Computed values

Calculations on the complex formed by Sb at a substitutional site and Zn at a substitutional site in diamond cubic Si with HSE yield a defect magnetic moment μ in the q = 0 state of 1 μ_B and a defect magnetic moment μ in the q = -1 state of 0 μ_B.
With r²SCAN with HSE06 band edges, we obtain for Cl on O's site in In2TiO5 (Pnma) (site 4c at 0.37 0.25 0.15, in the growth that favours it most) a defect formation energy at the valence band maximum (q = +1) of -1.53 eV and a defect formation energy at the valence band maximum (q = 0) of 2.15 eV.
With r²SCAN, we obtain for the complex formed by substitutional Mg on the Al site and substitutional Zn on the Al site in wurtzite AlN (P6₃mc) a (+/0) level relative to the valence band maximum of -0.17 eV, a (0/-) level relative to the valence band maximum of 0.32 eV and a (-/2-) level relative to the valence band maximum of 1.34 eV.
With r²SCAN, we obtain for the (112) face of scheelite-type CaSeO₄ (O-terminated, with O, O and O beneath, from the bulk band edges) an electron affinity (EA) of 3.85 eV.